First-principles data

| crystal | system | method | result |
|---|---|---|---|
| one Na atom on free-standing graphene with a Stone-Wales defect | where the atom settles on the sheet | r2SCAN+rVV10 | Bader charge of Na 0.92 e; shortest Na-C distance 2.56 Å |
| one Na atom on a free-standing 1H-WSe2 sheet with an O impurity on one Se site of the upper surface | adsorption site on approach from below | r2SCAN+rVV10 | Bader charge of Na 0.90 e; shortest Na-Se distance 2.85 Å |